First-principles data

formula  space group  case  functional  result
intermetallic TiNiAl2  P4/mmm, No. 123  -  r2SCAN+rVV10  formation enthalpy -0.57 eV atom⁻¹
zirconium molybdenum gallium boride (Zr3Mo2Ga3B)  P63/mcm, No. 193  (0001) facet  DFT-PBEsol  work function φ 4.07 eV